gaseous GaH3(C2H4), name: (ethylene)trihydridogallium | binary-encounter-Bethe (BEB) theory on G0W0 levels//ωB97X-D3(BJ) (remark: not checked against measurements) | Maxwellian-averaged ionization rate coefficient at an electron temperature of 2 eV: 2.4e-16 m³/s | Maxwellian-averaged ionization rate coefficient at an electron temperature of 3 eV: 2.1e-15 m³/s | Maxwellian-averaged ionization rate coefficient at an electron temperature of 5 eV: 1.4e-14 m³/s | Maxwellian-averaged ionization rate coefficient at an electron temperature of 10 eV: 7.1e-14 m³/s
amorphous Ta₄N₅ with one added Sn atom, largest-void insertion with ionic relaxation, mean of the per-site values | RPBE on r2SCAN geometries (remark: the same calculation in r2SCAN missed its lab check; a learned potential made the glass; other atoms move most in some hops; an estimate, as the glass settled further at some sites; single hops understate the barrier to diffusion) | E_sol(TS) of the lowest-barrier hop, ref. bulk Sn: 4.00 eV
a Si dangling bond (backed by two Ge and one O) near the interface of HfO2/SiO2 on Si0.75Ge0.25(001) strained to Si, 0.4 Å into the Si0.75Ge0.25 from interface 4, the lower (001) face of Si0.75Ge0.25 against SiO2, total charge 0, reaction: Si-H + H2S → Si-SH + H2 | r2SCAN + transition-state theory with a kT/h prefactor (remark: one path at one site in one model; not checked against measurements) | common logarithm of the forward rate coefficient in s⁻¹, with zero-point correction, at 125 °C: -5.0 | common logarithm of the forward rate coefficient in s⁻¹, with zero-point correction, at 400 °C: 2.5
single Ru adatom at a close-packed step of Nb(110) | GGA-PBEsol (remark: the same calculation in r2SCAN+rVV10 missed its lab check on metal adatoms; one such structure, met by chance) | atomic adsorption energy with respect to the isolated atom, once incorporated into or reconstructing the surface: -8.067 eV
the gas-phase dissociation Cu(acac)(C2Me2) → Cu(C2Me2) + acac, C2Me2: 2-butyne, acac: acetylacetonato | PBE0-D3(BJ)//ωB97X-D3(BJ) (remark: not checked against measurements) | dissociation energy at 0 K: 4.49 eV
amorphous Ga-Zn-O with Ga:Zn = 2:1, Zn atom (bonded to 4 O; 3.98 Å from the defect) at interstitial H (charge +1; as a hydroxyl; nearest metals Ga at 2.3 Å, Ga at 2.6 Å, Ga at 2.7 Å, Ga at 3.1 Å and Ga at 3.3 Å) | r²SCAN (remark: such values missed their lab check; a learned potential made the glass; includes a lasting rearrangement of the glass; the sign means little, as η is near 1) | ⁶⁷Zn quadrupolar coupling constant C_Q: -13.7 MHz | electric field gradient asymmetry parameter: 0.94
amorphous In-Zn oxide (In:Zn = 1:2), Zn atom (bonded to 4 O at 1.92 to 2.10 Å), defect-free, quenched sample 5 | r²SCAN (remark: such values missed their lab check; a learned potential made the glass) | ⁶⁷Zn quadrupolar coupling constant C_Q: 15.4 MHz | electric field gradient asymmetry parameter: 0.63
one F atom replacing one O atom in a-InGaZnO₄ at a reduced density of 5.24 g/cm³, on a threefold-coordinated O site with Zn (1.86, 1.89 Å) and In (2.05 Å) neighbors in the pristine host | HSE06 (remark: a learned potential made the glass; not checked against measurements; one site in one model) | Fermi level, counted upwards from the conduction band minimum, at which the ion takes two electrons and parts into a neutral O vacancy and a distant ion (charge +1): 0.28 eV
the gas-phase oxygen transfer MoCp(CO)(NO) + N2O → MoOCp(CO)(NO) + N2 | PBE0-D3(BJ)//ωB97X-D3(BJ) (ωB97X-V for some structures) (remark: the same calculation in ωB97M-V missed its lab check on activation energies; a far lower saddle may exist) | ΔH‡(298 K) relative to separated reactants on the singlet surface: 1.5 kJ mol⁻¹
an O vacancy with added NH near the interface of amorphous HfO2 on amorphous SiO2, 0.3 Å into the amorphous HfO2 from interface 1 | TASK (remark: one site in one model; a metastable level in HSE06; includes a wider rearrangement of the stack; the same calculation in HSE06 missed its lab check) | thermodynamic transition level ε(-1/-2) relative to the valence band maximum of amorphous HfO₂: 3.68 eV
hexagonal GaN, interstitial Ta atom, net spin moment: 1 μB for charge +4, 0 μB for charge +3, metastable defect configuration for charge +4 | r²SCAN (remark: the same atoms are lower as another defect; an unsure charge correction; from an extrapolated curve; such barriers missed their lab check, and real ones can be far lower) | classical barrier to electron trapping by the defect in charge state +4, from configuration-coordinate curves: 0.83 eV
amorphous Ga-Zn-O with Ga:Zn = 5:1, O atom (bonded to 3 Ga; 2.89 Å from the defect) at interstitial H (charge -1; as H on metal; nearest metals Ga at 1.6 Å, Ga at 2.1 Å, Ga at 2.5 Å, Ga at 3.0 Å and Ga at 3.7 Å) | HSE06 on r2SCAN geometries (remark: such values missed their lab check; a learned potential made the glass; usually not the lowest form at this charge; includes a lasting rearrangement of the glass) | nuclear quadrupole coupling constant C_Q of ¹⁷O: 4.33 MHz
beta-Ga₂O₃ (space group C2/m), Sr substituting for Ga, Wyckoff letter i, multiplicity 4, bonded to 6 O, mean bond length 2.00 Å | HSE06 | displacement of Sr from the lattice site in charge state +1: 0.34 Å
monoclinic HfO₂, Si substituting for Hf adjacent to Ti substituting for Hf, charge -1, spin 1/2, about C1 symmetry, nucleus: O with 1 Ti at 2.12 Å and 3 Hf at 2.13 to 2.21 Å, 2.12 Å from the atom with the most spin | HSE06 | ¹⁷O isotropic hyperfine coupling constant: 2.62 MHz | ¹⁷O anisotropic HFCC A_aniso (A∥ = A_iso + 2A_aniso): -2.29 MHz | oxygen-17 quadrupole coupling constant (QCC): -0.83 MHz | asymmetry parameter η: 0.35 | integrated spin magnetization in the atom's Voronoi volume: 0.016 electrons | p-projected spin magnetization within the atom's PAW sphere: 0.002 electrons
ZnTe (space group F-43m), interstitial Ag atom | HSE06 (remark: the guest may have taken a host atom's site) | nearest-neighbour distance d_NN of Ag (neighbour: Te), charge -1: 2.65 Å
reaction ZrBr4* + Al* → ZrBr3* + AlBr* on Al-terminated D023-ZrAl3(110) | harmonic transition-state theory on rev-vdW-DF2 (remark: this method missed its lab check on barriers; the saddle is only one stage's, and another may be higher; the barrier may be too low, as DFT didn't follow the whole path; DFT didn't follow the whole path) | common logarithm of the rate constant of the forward reaction in s⁻¹ per site, at 200 °C and unit coverages: 3.1 | common logarithm of the rate constant of the forward reaction in s⁻¹ per site, at 300 °C and unit coverages: 4.8 | common logarithm of the rate constant of the forward reaction in s⁻¹ per site, at 400 °C and unit coverages: 6.0 | log10(k_rev/s⁻¹) at 300 °C, per site at unit coverages: 10.3